{"formula": "cubic In2Ca6O", "sg": "Fm-3m", "xc": "DFT-r2SCAN", "remark": "the magnetic order is undecided", "maximum magnetic moment on an individual atom [Bohr magnetons]": 0.16, "magnetic polarization J [T]": 0.08, "magnitude of the spin polarisation P at the Fermi energy [%]": 53}
{"formula": "tetragonal SnO2 (110) on a cubic BaF2 (110) substrate", "xc": "r²SCAN+rVV10 with HSE06 band edges", "valence band offset (SnO2 relative to BaF2) [eV]": 2.50, "conduction band offset (SnO2 relative to BaF2) [eV]": -3.48}
{"formula": "monoclinic ZrSe3 (001) on a cubic BaF2 (111) substrate", "xc": "r²SCAN+rVV10 with HSE06 band edges", "valence band offset (ZrSe3 relative to BaF2) [eV]": 3.10, "conduction band offset (ZrSe3 relative to BaF2) [eV]": -4.79}
{"formula": "hexagonal NbN (10-11) on top of orthorhombic MgNb2O6 (100)", "xc": "r²SCAN+rVV10", "remark": "this method failed a lab check: work of separation", "ideal work of separation [J/m²]": 2.86}
{"formula": "Fm-3m ScN(100) on P42/mnm GeO2(100), fit 2", "xc": "r²SCAN+rVV10", "ideal work of separation [J/m²]": 0.555, "minimum interfacial distance [Å]": 2.46, "dipole-induced potential shift at the interface [eV]": -1.37}
{"formula": "hexagonal MnSb (10-10) on top of tetragonal Ba2CaWO6 (112)", "xc": "r²SCAN+rVV10", "remark": "this method failed a lab check: work of separation", "ideal work of separation [J/m²]": 0.987}
{"formula": "cubic KZnF3 (110) on top of tetragonal SnO2 (110), lattice match 2", "xc": "r²SCAN+rVV10", "ideal work of separation [J/m²]": 1.48, "minimum interfacial distance [Å]": 1.97, "dipole-induced potential shift at the interface [eV]": -0.885}
{"formula": "orthorhombic MoO3 (100) on top of tetragonal SnO (001), lattice match 2", "xc": "r²SCAN+rVV10", "ideal work of separation [J/m²]": 0.371, "minimum interfacial distance [Å]": 1.98, "dipole-induced potential shift at the interface [eV]": 2.55}